{"formula": "Y2Ir5P2", "sg": "P4/mmm", "case": "neutral P vacancy, 36-atom cell, from the pure elements", "xc": "DFT-LDA", "remark": "doubtful: it includes the strain energy of another functional's geometry", "ΔEf [eV]": 4.2}
{"formula": "trigonal AlGe2InSr", "sg": "P3m1, No. 156", "xc": "DFT (r2SCAN)", "average volume per atom [Å3/atom]": 25}
{"formula": "monoclinic AlAuS2", "sg": "P2/c, No. 13", "case": "(010)-oriented surface, 3.5 Å film", "xc": "DFT (r2SCAN)", "average distance from each atom to its closest neighbor [Å]": 2.295, "slab thickness between the outermost nuclei [Å]": 2.083, "smallest interatomic separation [Å]": 2.267}
{"formula": "cubic CrGeV6", "sg": "Pm-3, No. 200", "case": "neutral vanadium vacancy defect, 32-atom cell, from the pure elements", "xc": "DFT (r2SCAN)", "ΔEf [eV]": 3.1}
{"formula": "FeAl5", "sg": "Pmma", "case": "(001) surface, 20.8 Å film", "xc": "DFT-LDA", "near-Fermi-level density of states (DOS, window half-width ≈ 0.2 eV) [states/eV per atom]": 0.430}
{"formula": "CuTiGe", "sg": "P63mc", "xc": "DFT (r2SCAN)", "near-Fermi-level density of states (DOS, window half-width ≈ 0.2 eV) [states/eV per atom]": 0.429}
{"formula": "beta-boron oxide", "case": "substitutional Br on the O site (3-fold site), 1 in 18", "xc": "hybrid DFT (HSE06)", "a [Å]": 8.151, "lattice parameter b [Å]": 5.027, "c [Å]": 4.246, "average distance from the dopant site to its 3 nearest neighbors [Å]": 2.120, "relative change in volume per atom [%]": 16.26}
{"formula": "trigonal Cd2S3Se3Zn4", "sg": "P3m1, No. 156", "case": "neutral Zn vacancy defect (site 4 of 4), 48-atom cell, from the pure elements", "xc": "DFT (r2SCAN)", "remark": "doubtful", "ΔEf [eV]": 3.5}
{"formula": "monoclinic hafnium oxide", "case": "(100)-oriented surface, 15.1 Å film", "measured": "HfO2 (phase not stated): electron affinity = 2.7 eV", "xc": "sX-LDA", "electron affinity χ [eV]": 3.7}
{"formula": "rhombohedral As2CV2", "sg": "R-3m, No. 166", "case": "free-standing 2D crystal, 1 layer", "xc": "rVV10", "heat of formation [eV atom⁻¹]": -0.3}
{"formula": "Cs2NbSeCl5", "sg": "I4mm", "case": "(100) surface, 7.3 Å film", "xc": "HSE12", "E_vac − E_VBM [eV]": 7.2}
{"formula": "tetragonal Au4PtY5", "sg": "P4/mmm, No. 123", "case": "(101)-oriented surface, 10.4 Å film", "xc": "hybrid DFT (HSE06)", "near-Fermi-level density of states (DOS, window half-width ≈ 0.2 eV) [states/eV per atom]": 0.477}
{"formula": "rhombohedral CdCl6Sn", "sg": "R-3, No. 148", "case": "neutral interstitial Sn, 32-atom cell, from the pure elements", "xc": "DFT (PBEsol)", "ΔEf [eV]": 0.1}
{"formula": "tetragonal Sc2ZnZr", "sg": "P4/mmm, No. 123", "case": "(110)-oriented surface, 9.0 Å film", "xc": "hybrid DFT (HSE06)", "remark": "doubtful: it includes the strain energy of another functional's geometry", "surface formation energy [J m-2]": 1.3}
{"formula": "AuPdSbSn", "case": "(11-20)-oriented slab, about 8 Å thick", "xc": "DFT (PBEsol)", "a [Å]": 5.538, "lattice parameter b [Å]": 7.302, "average distance from each atom to its closest neighbor [Å]": 2.696, "height difference Δz between the highest and lowest atoms [Å]": 6.370}
{"formula": "Ba3ZrRu2O9", "sg": "P63/mmc", "case": "neutral Ba vacancy (site 2 of 2), 30-atom cell, from the pure elements", "xc": "DFT-LDA", "remark": "doubtful: it includes the strain energy of another functional's geometry", "ΔEf [eV]": 6.9}